Calculated properties

## magnesium oxide, (110) plane strained biaxially by +1%
PET-OMat-S (machine-learned potential) results
energy relative to the unstrained cell: 2.110 meV/atom
mean in-plane stress, positive in tension: 3.475 GPa

## K2PdC2 (space group P-3m1, trigonal), uniaxial [0001] strain of +1.5%, laterally clamped
DFT (PBEsol) results
energy relative to the unstrained cell: 4.265 meV/atom
uniaxial stress, positive in tension: 3.842 GPa

## C (space group R-3m), -1% biaxial strain in the (0001) plane
DFT-LDA results
energy relative to the unstrained cell: 7.152 meV/atom
mean in-plane stress, positive in tension: -13.25 GPa

## zinc-blende beryllium selenide, ε_[110] = -1.2%, uniaxial
DFT (PBE) results
energy relative to the unstrained cell: 1.086 meV/atom
uniaxial stress, positive in tension: -1.700 GPa